dissociative electron capture by gaseous SbF3 to give SbF2⁻ and atomic fluorine / r2SCAN-D4//ωB97X-D3(BJ) (remark: not checked against measurements) / thermodynamic threshold energy at 0 K 3.70 eV
the reaction Al(CH3)3Cl* + MoO2Cl* → Al(CH3)2Cl* + MoO2(CH3)Cl* on Mo(321) / harmonic transition-state theory on optB88-vdW//rev-vdW-DF2 (remark: the same calculation in rev-vdW-DF2 missed its lab check on barriers; close to its periodic image, so may depend on the cell's size; the barrier may be far too high, as the path may not begin at the reactant's lowest pose; only an estimate, as no saddle converged) / log10 of the forward rate coefficient in s⁻¹ per surface site at 200 °C, for unit coverages of the reactants 10.9 / log10 of the forward rate coefficient in s⁻¹ per surface site at 300 °C, for unit coverages of the reactants 11.2 / log10 of the forward rate coefficient in s⁻¹ per surface site at 400 °C, for unit coverages of the reactants 11.5 / log₁₀(k_−1/s⁻¹), reverse step, per site with θ = 1 for each reacting adsorbate, T = 300 °C 5.4